First-principles data

gas-phase dissociative electron attachment e⁻ + SrMe → Sr + CH3⁻ by B2GP-PLYP-D3(BJ)//ωB97X-D3(BJ) (remark: not checked against measurements) → thermochemical threshold energy at 0 K 1.41 eV
amorphous In-Ga-Zn oxide (In:Ga:Zn = 1:2:1), O atom (bonded to 1 In and 2 Ga; 2.69 Å from the defect) at an O vacancy (charge 0; the missing O was bonded to 1 In, 2 Ga and 1 Zn; nearest metals Ga at 1.6 Å, In at 1.6 Å, Zn at 1.9 Å, Ga at 3.2 Å and Ga at 3.2 Å) by DFT (r2SCAN) (remark: not checked against measurements; a learned potential made the glass; includes a lasting rearrangement of the glass; with the core hole its sign may differ) → initial-state O 1s binding-energy shift (relative to its element's mean in the defect-free film) 0.12 eV, initial-state O 1s binding-energy shift (relative to the same atom without the defect) 0.25 eV
CO adsorbed on Rh(111) by detailed balance with unit sticking on optB88-vdW//rev-vdW-DF2 (remark: the same calculation in rev-vdW-DF2 missed its lab check on binding energies) → log10 of the desorption rate constant in s⁻¹ (200 °C) -4.6, log10 of the desorption rate constant in s⁻¹ (300 °C) -1.0, log10 of the desorption rate constant in s⁻¹ (400 °C) 1.5
Σ5 (210)[001] symmetric tilt grain boundary in L12 Al3Sc by DFT-PBEsol (remark: not checked against measurements) → work of separation 2.36 J/m²
Mg_Ti–V_O defect complex at the 180° (100) domain wall in tetragonal PbTiO3, with a and b clamped to SrTiO3, charge 0, defect at (0.5, 0.5, 0.5) and (0.5, 0.5, 0) of the non-polar parent's cell, one defect per 65 Å² of wall by r²SCAN+rVV10 (remark: not checked against measurements; the defect partly reverses its neighbours) → binding energy to the wall (positive if they attract) 0.061 eV, size of its energy difference between the two domains 0.240 eV
amorphous In-Ga-Zn-O (In:Ga:Zn = 1:3:2), Ga atom (neighbours O at 1.84, 1.86 and 1.86 Å; nearest metal Ga at 2.85 Å; 1.84 Å from the defect) with the most spin in its sphere at an O vacancy holding one H (charge 0; as H on metal; the missing O was bonded to 3 Ga; nearest metals Ga at 1.8 Å, Ga at 1.8 Å, Ga at 2.0 Å, Ga at 3.5 Å and Zn at 3.5 Å) by LAK on r²SCAN geometries (remark: a learned potential made the glass; it may ionize in a larger cell; this form is never the stable one in HSE06) → net s spin on the atom (in its PAW sphere) 0.081 electrons, net p spin on the atom (in its PAW sphere) 0.085 electrons, net d spin on the atom (in its PAW sphere) 0.007 electrons
gas-phase reaction ZrCl3(NHiPr) → ZrCl3(NH2) + propene by transition-state theory on CCSD(T)//PBE0-D3(BJ) (remark: not checked against measurements) → log10 of the high-pressure rate constant in s⁻¹ (200 °C) -18.1, log10 of the high-pressure rate constant in s⁻¹ (300 °C) -12.4, log10 of the high-pressure rate constant in s⁻¹ (400 °C) -8.4
Sc2Ni2In [P4/mbm], at the r2SCAN equilibrium geometry by r²SCAN+SOC + Boltzmann transport with a constant relaxation time (remark: the same calculation in r2SCAN missed its lab check on Hall coefficients for a constant mean free path; so anisotropic that a polycrystal's value can lie far from the mean) → ordinary weak-field Hall coefficient at 295 K (negative if electron-like) (field along a) 0.144 ×10⁻¹⁰ m³/C, ordinary weak-field Hall coefficient at 295 K (negative if electron-like) (field along c) -15.1 ×10⁻¹⁰ m³/C, ordinary weak-field Hall coefficient at 295 K (negative if electron-like) (averaged over directions) -4.93 ×10⁻¹⁰ m³/C